{"compound": "rhombohedral barium titanate", "system": "nickel on the barium site", "method": "r2SCAN", "remark": "this charge state isn't settled", "closest nickel–oxygen distance, charge state 0 [Å]": 1.95, "distance of the Ni atom from the lattice site, charge 0 [Å]": 1.20}
{"compound": "magnesium aluminate spinel", "system": "interstitial nickel atom", "method": "DD-RSH-CAM", "closest nickel–oxygen distance, charge state +4 [Å]": 1.90, "closest nickel–oxygen distance, charge state +3 [Å]": 1.86, "closest nickel–oxygen distance, charge state +2 [Å]": 1.92, "closest nickel–oxygen distance, charge state +1 [Å]": 1.86, "closest nickel–oxygen distance, charge state 0 [Å]": 1.84, "closest nickel–oxygen distance, charge state -1 [Å]": 2.07}
{"compound": "zircon-type hafnium silicate", "system": "nickel on the silicon site", "method": "DD-RSH-CAM", "closest nickel–oxygen distance, charge state -2 [Å]": 1.84, "distance of the Ni atom from the lattice site, charge -2 [Å]": 0.10}